Simulation summary

crystal & symmetry & case & theory & remark & specific surface energy [J/m2] \\
\hline
rock-salt ScN(001) & Fm-3m & film thickness 6.8 Å & PBEsol & doubtful: it includes the strain energy of another functional's geometry & 1.41 \\
rhombohedral NaBiS2(11-20) & R-3m & film thickness 8.0 Å & PBEsol & - & 0.45 \\
Al2AsSb & R3m & (11-20) surface, 4.2 Å film & PBE+D3 & doubtful: it includes the strain energy of another functional's geometry & 0.64 \\
rhombohedral ScAgS2(11-20) & R3m & film thickness 7.4 Å & SevenNet-0 (machine-learned potential) & - & 0.48 \\
orthorhombic Hf2ZrTiO8(010) & Cmm2 & film thickness 10.2 Å & SevenNet-0 (machine-learned potential) & - & 0.92 \\
tetragonal CuO(101) & P4_2/mmc & film thickness 10.2 Å & PW91 & doubtful: it includes the strain energy of another functional's geometry & 0.62 \\
orthorhombic LaLuO3(100) & - & film thickness 12.0 Å & PBE & - & 1.00 \\
orthorhombic TiPtSi2(100) & Pmn2_1 & film thickness 6.0 Å & r2SCAN & - & 1.18 \\
rhombohedral HfSiC2(11-20) & R3m & film thickness 8.2 Å & PET-MAD-S 1.6 (machine-learned potential) & - & 1.62 \\
trigonal Al2PSb(11-20) & P3m1 & film thickness 18.4 Å & PBEsol & - & 0.50 \\
β-MoB2 & R-3m & (11-20) surface, 7.5 Å film & PBE & - & 3.04 \\
L10 MnGa & P4/mmm & (110) surface, 7.5 Å film & SevenNet-0 (machine-learned potential) & - & 1.33 \\